fluorite-type CoSi2 (Fm-3m), Pt on Co's site next to a vacancy of Co, in the lowest form on its migration path
functional: DFT (r2SCAN)
remark: a rival form or path lies close; not checked against measurements
lowest principal value of the elastic dipole (positive if it expands the crystal): 5.7 eV
middle principal value of the elastic dipole (positive if it expands the crystal): 5.8 eV
highest principal value of the elastic dipole (positive if it expands the crystal): 6.1 eV

bare NiAl(110) surface, surface Al atom (bonded to 6 Ni and 4 Al, and to Br of the adsorbate; level with the adsorbate-free surface's top heavy atom) beside adsorbed atomic Br, coverage 1.08 per nm²
functional: r2SCAN on r2SCAN+rVV10 geometries
Bader charge of Al (ground state): 1.68 e
Bader charge of Al (with the core hole, counting its charge): 0.17 e

m-ZrO2(-111) hydroxylated with 4.5 bridging OH nm⁻², reaction O-H* + Hf(NO3)4 → O-Hf(NO3)3* + HNO3, 1.33 nm² cell, gas at 10 Pa
functional: transition-state theory on ωB97M-V//r2SCAN+rVV10
remark: r2SCAN+rVV10 missed its lab check on sticking probabilities; a higher saddle may lie on the way; a lower path may exist; includes a rearrangement of the surface; the adsorbed molecule has a nearly broken bond; the saddle may be that of another motion
log10 of the net rate per site in s⁻¹, ignoring competing reactions (150 °C): -13.7
log10 of the net rate per site in s⁻¹, ignoring competing reactions (250 °C): -7.5
log10 of the net rate per site in s⁻¹, ignoring competing reactions (350 °C): -3.2
log10 of the net rate per site in s⁻¹, ignoring competing reactions (450 °C): -0.2

aqueous-phase reaction in which peroxyacetic acid oxidizes the Ge-Ge bond of the germanium model cluster GeHF2-GeH3, 3 further explicit waters, etchant at 1 mol/L, multistep oxidation
functional: ωB97M-V/C-PCM//B3LYP-D4
remark: this method missed its lab check; the change with temperature is unreliable; ωB97M-V's barriers for Ge and SiGe are far above those from measured etch rates
log10 of the Eyring rate per bond in s⁻¹ (80 °C, 1 mol/L of etchant): -7.5

orthorhombic N2 O1 Si2 (Cmc21), interstitial iron atom, with the pure elements as reservoirs
functional: r2SCAN with HSE06 band edges
remark: a lower state may be missing; not checked against measurements
formation energy with Fermi level in mid gap: 3.45 eV
most stable charge with Fermi level in mid gap: 1 e

atomic Cl adsorbed on Ni/Si-terminated NiSi(111) precovered with 1.9 acac per nm², 1.54 nm² cell, acac: acetylacetonate
functional: rev-vdW-DF2
shortest bond from adsorbate Cl to surface Si: 2.13 Å

alpha-cristobalite SiO2 (101) surface carrying 4.9 × 10¹⁴ NH2/cm², band of the symmetric C-H stretch of CH3 bonded to C (3 modes per cell) at the reacting site after the step N-H* + Hf(NEtMe)4 → N-Hf(NEtMe)3* + HNEtMe, 1.6 nm² cell
functional: DFT (PBEsol)
remark: not checked against measurements; one of several forms of this termination; the product may have lower forms; rough, from few k-points
infrared intensity (per cell, summed over both in-plane directions): 100 km/mol

gaseous GeCl3(NiPr2)⁻, doublet, anion of: trichloro(diisopropylamino)germane
functional: ωB97X-D3(BJ)
largest Cl-Ge-N angle: 103 degrees

B2 ScPt (Pm-3m), r2SCAN structure
functional: HSE06 + Boltzmann transport with a constant relaxation time
remark: the same calculation in r2SCAN missed its lab check on Hall coefficients for a constant mean free path; the lattice has imaginary phonons at 295 K in one or more functionals
ordinary weak-field Hall coefficient at 295 K (negative if electron-like): 0.086 ×10⁻¹⁰ m³/C

MoO2Cl* → MoOCl* + O* on Mo(321)
functional: rev-vdW-DF2
Mo-O distance in the transition state (breaking bond): 2.53 Å
magnitude of the transition state's imaginary frequency (rigid slab): 92 cm-1
net Bader charge on the adsorbate in the transition state: -2.01 e
zero-point correction to the forward barrier: -0.01 eV

isolated neutral Ca–Zr diatomic system, lowest electronic state found, spin-unrestricted
functional: scalar-relativistic LDA
remark: unlike r2SCAN's
net number of unpaired spins (0.6 Å apart): 0.00
net number of unpaired spins (0.8 Å apart): 0.00
net number of unpaired spins (1 Å apart): 2
net number of unpaired spins (1.8 Å apart): 0.00
net number of unpaired spins (2 Å apart): 0.00

Hf-doped β-Ga2O3 (C2/m, 2.5% of Ga sites substituted, 9.5×10²⁰ cm⁻³), periodic array of neutral dopants, site beside 6 O, at the undoped r2SCAN lattice, no spin-orbit coupling
functional: DFT (r2SCAN)
remark: the same calculation in HSE06 missed its lab check
Fermi level above the valence band edge: 4.052 eV
rise of the absorption edge: 1.094 eV
optical effective mass of the electrons: 0.433 m_e
unscreened plasma energy: 1.74 eV

O(2×2)/Ru(0001) surface with hcp-site O at 1/4 ML coverage, surface Ru atom (bonded to O and 9 Ru, and to 2 Si of the adsorbate; 1.2 Å below the adsorbate-free surface's top heavy atom) beside reacted Si2H6 (split into 2 × SiH2 (on O and Ru) and 2 × H (on Ru)), coverage 0.99 per nm²
functional: r2SCAN ΔSCF on r2SCAN+rVV10 geometries
remark: its lab check passed, but had no case like this; other products may be lower
core-level Ru 3d5/2 binding energy (from the Fermi level, calibrated to one measured line): 279.93 eV
core-level Ru 3d5/2 binding-energy shift (relative to the substrate's own line): -0.06 eV
initial-state part of the Ru 3d5/2 shift (relative to the substrate's own line): -0.02 eV
final-state (screening) part of the Ru 3d5/2 shift (relative to the substrate's own line): -0.04 eV

gas-phase dissociative electron attachment e⁻ + Et2S → CH3CH2SCH2 + CH3⁻, parent molecule: diethyl sulfide
functional: B2GP-PLYP-D3(BJ)//ωB97X-D3(BJ)
remark: not checked against measurements
thermochemical threshold energy at 0 K: 3.40 eV

hydrogen-terminated Si(001)-2×1 surface with one germanium atom just beneath the reaction site, reaction H* + H* → H2(g) (recombinative desorption) at neighbouring atoms of two dimers in one row (Si-H and Si-H), 2.36 nm² cell
functional: HSE06-D3(BJ)//r2SCAN+rVV10
remark: not checked against measurements
reaction energy (to the separated products): 2.34 eV
reaction energy (to the adsorbed products, before desorption): 2.26 eV
desorption energy of the gaseous product: 0.08 eV

rutile SnO2 (P42/mnm), C on Sn's site, neutral, C relaxed off the site, like an interstitial beside a vacancy
functional: hybrid DFT (HSE06)
distance from C to O (the 6th nearest O among the neighbors of C and of its starting site): 3.05 Å
stretching force constant between C and O (the 6th nearest O among the neighbors of C and of its starting site): -0.6 eV/Å²

CO adsorbed on Ir(111) with a precoverage of 4.8 CH3C nm⁻², 1.03 nm² cell
functional: rev-vdW-DF2
shortest bond from adsorbate C to surface Ir: 1.83 Å
C-O bond length within the adsorbate: 1.16 Å

otherwise clean Al0.25Ga0.75N(10-10), reaction CH3* + H* → CH4(g) (recombinative desorption) at two bonded surface atoms (Ga-CH3 and N-H), 1.29 nm² cell
functional: RPBE//r2SCAN+rVV10
remark: r2SCAN+rVV10 missed its lab check on barriers; one random arrangement of the alloy
activation barrier: 2.37 eV
reverse barrier (from the adsorbed products): 1.12 eV

N_O in amorphous In-Ga-Zn-O (In:Ga:Zn = 2:1:3), at an O site originally bonded to Ga at 1.89 Å, In at 2.09 Å, In at 2.19 Å, Fermi level at the conduction band minimum, against ½N2 and ½O2
functional: HISS
remark: a learned potential made the glass; not checked against measurements, and a related check on crystals missed; a single hole may be bound too weakly; one site in one model; may include the glass's own relaxation
formation energy (charge 0): 4.50 eV

orthorhombic Ca1 Pd1 Sn2 (Cmcm), r2SCAN structure, axes a < c < b
functional: DFT (PBEsol)
product ρλ of resistivity and mean free path (constant mean free path, along a): 19.4 ×10⁻¹⁶ Ω m²
product ρλ of resistivity and mean free path (constant mean free path, along b): 18.0 ×10⁻¹⁶ Ω m²
product ρλ of resistivity and mean free path (constant mean free path, along c): 14.4 ×10⁻¹⁶ Ω m²
product ρλ of resistivity and mean free path (constant mean free path, from the conductivity's mean over directions): 17.0 ×10⁻¹⁶ Ω m²

hydroxylated hexagonal La2O3(0001), with 10.0 OH per nm², band of the bend of OH bonded to three La (the highest in wavenumber of 6 such; one mode per cell), 1.2 nm² cell
functional: rev-vdW-DF2
remark: not checked against measurements; one of several forms of this termination
infrared intensity (per cell, field normal to the surface): 0.1 km/mol

reaction Mo(CH3C(CH2)(CH3)N)* → Mo* + CH3C(CH2)(CH3)N* on Si-terminated tetragonal MoSi2(112)
functional: r2SCAN+rVV10//rev-vdW-DF2
remark: the same calculation in rev-vdW-DF2 missed its lab check; no saddle, and the path may rise further
energy of the proposed path's top above the adsorbed reactant: 0.69 eV

dimerized Si(100) (2×1) with one Si-H bond on every dimer atom vs. a-SiO2 with [OH] = 4.1 nm⁻², initial uptake of SiHCl3 with no inhibitor, precursor at 10 Pa
functional: transition-state theory on ωB97M-V//r2SCAN+rVV10 (no better than guessing on published processes)
remark: r2SCAN+rVV10 missed its lab check on sticking probabilities; first steps on ideal surfaces, not a film's selectivity; one patch of a glass that a learned potential made; the limits are for a further step that takes 1 s or no time; the slab has a lower form; this approach missed its lab check on selectivity
lower limit of log10 of the uptake rate on H-terminated Si over that on SiO2 (400 °C): -9.5
lower limit of log10 of the uptake rate on H-terminated Si over that on SiO2 (500 °C): -7.9
lower limit of log10 of the uptake rate on H-terminated Si over that on SiO2 (600 °C): -6.8
upper limit of log10 of the uptake rate on H-terminated Si over that on SiO2 (400 °C): -7.0
upper limit of log10 of the uptake rate on H-terminated Si over that on SiO2 (500 °C): -5.8
upper limit of log10 of the uptake rate on H-terminated Si over that on SiO2 (600 °C): -4.8

*SiIN(C(CH3)(NCH3))(CH3) → *Me-amd + *SiI on NiSi2(111) (Si-term.), Me-amd: N,N'-dimethylacetamidinate
functional: harmonic transition-state theory on optB88-vdW//rev-vdW-DF2
remark: the same calculation in rev-vdW-DF2 missed its lab check on barriers; a lower path, on which other bonds change too, may exist
log10 of the forward rate constant in s⁻¹ (200 °C): 4.6
log10 of the forward rate constant in s⁻¹ (300 °C): 6.1
log10 of the forward rate constant in s⁻¹ (400 °C): 7.1
log10 of the backward rate constant in s⁻¹ (300 °C, per site at unit coverages): 5.5

amorphous Si3N4 with 4.3 NH2 and 4.3 NH per nm², B atom (in B2H6; bonded to 3 H, and to N of the surface) of reacted B2H6 (rearranged), coverage 0.86 per nm²
functional: PBEsol ΔSCF on r2SCAN+rVV10 geometries
remark: not checked against measurements; one small patch, and a learned potential made the glass; the surface is metastable, as it has a lower form; other products may be lower
core-level B 1s binding-energy shift (relative to B bonded to 4 H and B in gaseous B2H6): -3.51 eV

a-InGaZnO4, O atom (neighbours Ga at 1.89 Å (which has 4 O), Zn at 2.06 Å (4 O), Zn at 2.08 Å (3 O), In at 2.17 Å (5 O); 2.83 Å from the defect) at interstitial H (charge -1; as H on metal; nearest metals Zn at 1.6 Å, Zn at 1.7 Å, Zn at 3.0 Å, Ga at 3.1 Å and Zn at 3.2 Å)
functional: r2SCAN ΔSCF
remark: not checked against measurements; a learned potential made the glass; usually not the lowest form at this charge; without the cell's charged background, about 0.2 eV higher per unit of positive charge
core-level O 1s binding-energy shift (relative to its element's mean in the defect-free film): 0.29 eV

diamond cubic Si, boron–nitrogen defect pair (B_{Si}–N_{Si}), charge -1, spin 1/2, about C3v symmetry, nucleus: Si with 4 Si at 2.35 to 2.36 Å, 8.13 Å from the atom with the most spin, mean of 3 alike
functional: r2SCAN on HSE06 geometries
remark: sensitive to the k-mesh; rough, as it's sensitive to the k-mesh; the isotropic part lacks core polarization
isotropic ²⁹Si hyperfine coupling a: -5.43 MHz
axial ²⁹Si hyperfine coupling b (A∥ = a + 2b): -0.30 MHz

amorphous Ta2O5 surface with an OH density of 4.7 nm⁻², reaction O-H* + HfCp(NMe2)3 → O-Hf(C5H5)(NMe2)2* + HNMe2 (HfCp(NMe2)3 = (cyclopentadienyl)tris(dimethylamido)hafnium), 1.27 nm² cell, gas at 10 Pa
functional: transition-state theory on ωB97M-V//r2SCAN+rVV10
remark: r2SCAN+rVV10 missed its lab check on sticking probabilities; an upper limit; no saddle was found; one patch of a glass that a learned potential made; the slab has a lower form
log10 of the reaction probability per collision (250 °C): 0.0

DEA reaction of an isolated Ru(C6H6) molecule yielding Ru⁻ and neutral C6H6
functional: B2GP-PLYP-D3(BJ)//ωB97X-D3(BJ)
remark: not checked against measurements; an atom's spin-orbit lowering may be too small
thermochemical threshold energy at 0 K: 1.23 eV

gas-phase reaction SiMe3(NHiPr) → SiMe3(NH2) + propene
functional: r2SCAN-D4//PBE0-D3(BJ)
remark: not checked against measurements
activation enthalpy at 298 K (one step): 276.0 kJ/mol

aqueous cleavage of the Si-C bond of Si(OH)3-CH=CH2 (a cluster model of a low-k film, as made or after a plasma) by OH⁻, 3 further explicit waters, etchant at 1 mol/L, associative path
functional: LC-ωPBE-D3(BJ)/SMD//B3LYP-D4
remark: this method missed its lab check
Gibbs energy of the reactant complex relative to the separated reactants (25 °C): -2.8 kJ/mol
Gibbs energy of the first transition state relative to the separated reactants (Si-O forms, 25 °C): 55.4 kJ/mol
Gibbs energy of the intermediate relative to the separated reactants (adduct, 25 °C): 35.2 kJ/mol
Gibbs energy of the second transition state relative to the separated reactants (Si-C breaks and H transfer, 25 °C): 116.8 kJ/mol
Gibbs energy of the product complex relative to the separated reactants (25 °C): -92.8 kJ/mol

Cu (Fm-3m), H-O pair (interstitial H and interstitial O), 108-site supercell, 4.40 Å apart, sharing no host neighbours, H beside 6 Cu, O beside 6 Cu
functional: RPBE on rescaled r2SCAN geometries
remark: not checked against measurements
binding energy (positive if they attract): 0.008 eV